Calculated properties

Task: estimate the HSE06 on r²SCAN geometries result for an O atom (bonded to 2 In and 1 Zn; to 3 In and 1 Zn without the defect; 2.75 Å from the defect) at an O vacancy holding one H (charge +1; as H on metal; the missing O was bonded to 2 In, 1 Ga and 1 Zn; nearest metals Ga at 1.8 Å, Zn at 2.2 Å, In at 2.6 Å, In at 2.8 Å and Ga at 3.3 Å) in InGaZnO₄ (amorphous, quench rate = 270 K/ps) (remark: such values missed their lab check; a learned potential made the glass).
Answer: ¹⁷O quadrupole coupling C_Q (eQV_zz/h) -3.84 MHz

Task: estimate the r²SCAN+rVV10 result for tetrakis(dimethylamido)molybdenum adsorbed on a full inhibitor layer of (dimethylamino)trimethylsilane (bound by SiMe3(NMe2) → SiC5H14N* + ½ H2; 2.0 per nm²), less one molecule per cell, on bare tungsten(110) (1.48 nm² of surface per supercell).
Answer: closest N···W contact, N of the molecule to W of the surface 2.16 Å, closest Mo···W contact, Mo of the molecule to W of the surface 2.69 Å, height of the precursor Mo atom above the topmost heavy atom of the undisturbed layer -2.6 Å and q_Bader of the adsorbed molecule -0.84 e